* Nb4BeC2 (space group Cmcm): r2SCAN bulk modulus 228 GPa
* (20-1)-oriented SbTi5 surface (space group C2/m, monoclinic): r2SCAN surface energy 1.6 J/m²
* YTi2O5 (space group Pmn21): r2SCAN+U largest atomic moment 0.59 μB, magnetisation 0.00 T
* HfPdH (space group P4/nmm): r2SCAN density 12.43 g/cm³, energy above competing phases 1 meV/atom, cohesive energy 4.94 eV/atom, states at Fermi level 0.26 per eV per atom
* CoO2 (space group I4/m, tetragonal): r2SCAN largest atomic moment 0.66 μB, magnetisation 0.00 T, lead of parallel spins over the best other order -3 meV per magnetic atom
* Ba2CuLa4O10Pt (space group Cmmm, orthorhombic): r2SCAN+U+rVV10 shear modulus 56 GPa, Young's modulus 147 GPa
* (100)-oriented Cs2Se surface (space group Pnma, orthorhombic): r2SCAN surface energy 0.2 J/m²
* GeS2Sc3 (space group Immm, orthorhombic): r2SCAN density 3.98 g/cm³, energy above competing phases -12 meV/atom, states at Fermi level 0.29 per eV per atom
* BO6V3 (space group Pnma, orthorhombic): HSE06 bulk modulus in HSE06 201 GPa, shear modulus in HSE06 105 GPa, Young's modulus in HSE06 269 GPa
* InN2Y3 (space group P63/mmc, hexagonal): r2SCAN shear modulus 70 GPa, Young's modulus 173 GPa
* AgAsCa (space group P-62m, hexagonal): the RPA on formation and cohesion (on r2SCAN's orbitals) cohesive energy by the RPA 3.21 eV per atom
* CoPrSi (space group P4/nmm, tetragonal), double counting: fixed, bands: r2scan, kelvin: 600: r2SCAN+DMFT at 600 K with a fixed double counting (remark: 4f levels left out) magnetic ions' share of the states at the poorer edge of the gap by DMFT, taken as 0 if there is no gap or a wide band sets it 0.00 %